Simulation summary

r2SCAN+rVV10 with HSE06 band edges + a hydrogenic model with r2SCAN's band mass gives a substitutional arsenic impurity (AsTe) in trigonal tellurium (under the most favourable growth conditions for the dopant, Δμ_As = -0.01 eV and Δμ_Te = 0 eV relative to the elemental phases) (remark: an unsure finite-size correction; not checked against measurements) a defect formation energy ΔHD,q (q = 0, EF = EV) of 0.70 eV. r2SCAN meta-GGA gives an O atom (bonded to 1 In, 1 Ga and 1 Zn; 3.34 Å from the defect) at interstitial H (charge -1; as a hydroxyl; nearest metals Ga at 2.3 Å, In at 2.4 Å, Zn at 2.7 Å, In at 2.7 Å and Zn at 2.8 Å) in amorphous indium gallium zinc oxide with an atomic ratio of In:Ga:Zn = 2:1:2 (remark: such values missed their lab check; a learned potential made the glass; it may ionize in a larger cell; metals trap two of the electrons, and in HSE06 such forms are almost never as stable as charge +1) a C_Q(¹⁷O) of -5.58 MHz and an asymmetry parameter η of the electric field gradient tensor of 0.83. DD-r2SCAN + one-dimensional multiphonon theory with HSE06 coupling gives a substitutional calcium impurity at the zirconium site (CaZr) in monoclinic zirconia (space group P21/c) (total magnetic moment 1 μB for q = -1 and 0 μB for q = -2) (remark: one charge is never the lowest (negative U); the host also self-traps holes; from an extrapolated curve; near or past the s-wave limit, so it only shows fast capture; such values missed their lab check badly, and real capture can be far faster) a σp(T = 300 K) for direct multiphonon capture of a hole at a defect of charge -2 of 2.9e-12 cm². r2SCAN+rVV10 gives an inhibitor layer of FC6H4NH2 (bound by FC6H4NH2 → C6H5NF* + ½ H2) on W(110) (clean surface) (1.48 nm² supercell, coverage of 0.7 molecules/nm²) a van der Waals footprint of the molecules as a fraction of the surface area of 0.27, a largest opening diameter of 7.9 Å and a mean molecular height above the surface, measured to the topmost atom of 3.1 Å. r2SCAN+rVV10//rev-vdW-DF2 gives cyclo[CH(SiCl)CHCHCHCH] adsorbed on Mo/Si-terminated tetragonal MoSi2(110) (remark: the same calculation in rev-vdW-DF2 missed its lab check) a formation energy relative to HCl(g), SiH4(g), CH4(g) and H2(g) of 3.72 eV. ωB97M-V/SMD//B3LYP-D4 gives the aqueous cleavage of the Sn-O bond of Sn(OH)3-OSn(OH)2CH3 (a cluster model of a tin-oxo resist) by water (3 further explicit waters, in pure water, hydrolysis) (remark: this method missed its lab check; the metal has fewer neighbors than in many solids, so may react far more easily than its film; the metal may hold too few waters; ωB97M-V's barriers on metals are below measured ones; forms with a further bridge, which can be much lower, were left out) a Gibbs free energy barrier at 25 °C (largest rise from the reactants or any preceding minimum) of 40.8 kJ/mol and a log10 of the per-bond transition state theory rate in s⁻¹ at 25 °C in pure H2O of 5.6. PBE0-D3(BJ)//ωB97X-D3(BJ) gives the gas-phase dissociative electron attachment e⁻ + c-C4F7 → c-C4F6 + F⁻ (parent molecule: heptafluorocyclobutyl radical) (remark: not checked against measurements) a thermochemical reaction threshold ΔE(0 K) of -0.89 eV. HSE06 (partly with r2SCAN force constants) + T-matrix and Boltzmann transport predicts that interstitial lithium (Li_{i}) in 3C-silicon carbide (space group F-43m) ([defect] = 1×10²⁰ cm⁻³, q = +1, ignoring scattering from mobile carriers) (remark: the same calculation in r2SCAN missed its lab check on dopants that give free carriers; the defect's scattering is probably a little low; may not be converged in the phonon mesh) has a LTC at 300 K with the defect modelled as massless and altering only the interatomic force constants of 421 W/mK.